| Formula | Symmetry | System | Theory | Remark | Result |
|---|---|---|---|---|---|
| Ca₆Mg₂N | Fm-3m | - | r2SCAN+D4 | - | DOS near E_F (about ±0.2 eV) 0.739 states/eV per atom |
| Hf2NbC2N | I4mm | on the lattice of Hf2ZrC2N | HISS+SOC | - | DOS near E_F (about ±0.2 eV) 0.234 states/eV per atom |
| Zr₄InB₂Se | P-6m2 | - | WC | - | DOS near E_F (about ±0.2 eV) 0.502 states/eV per atom |
| Sr2Ag3 | Immm | on the lattice of Sr2Pd3 | GGA-PBEsol | - | DOS near E_F (about ±0.2 eV) 0.525 states/eV per atom; directionally averaged bare plasma frequency 3.902 eV; ⟨ρλ⟩ (orientational average) 17.91 10⁻¹⁶ Ω m² |
| half-Heusler ZnNiSb | - | - | LDA | - | DOS near E_F (about ±0.2 eV) 0.366 states/eV per atom; average band velocity magnitude at E_F 8.640 10⁵ m/s |
| Al₂At₃ | I4₁/amd | - | LDA | doubtful: the k-mesh, or the interpolation on it, may be too coarse | DOS near E_F (about ±0.2 eV) 0.478 states/eV per atom |
| InB4N3As2 | R3m | - | HSE06 | - | DOS near E_F (about ±0.2 eV) 0.026 states/eV per atom |
| SrAuSb | P-6m2 | - | HSE06 | - | DOS near E_F (about ±0.2 eV) 0.176 states/eV per atom; average band velocity magnitude at E_F 4.392 10⁵ m/s; arithmetic mean of the Voigt and Reuss shear moduli 26.96 GPa; polycrystalline Young's modulus (Hill) 69.06 GPa; elastic stiffness c11 122.4 GPa; elastic stiffness c12 56.63 GPa |